First-principles data

Q: What does hybrid DFT (HSE06) give for Nb<sub>2</sub>LuLaS<sub>8</sub> (No. 82) (remark: doubtful: it includes the strain energy of another functional's geometry)?
A: The mixing enthalpy with respect to I41/a LaNbS<sub>4</sub> and I41/a LuNbS<sub>4</sub> is 9.196 meV per atom.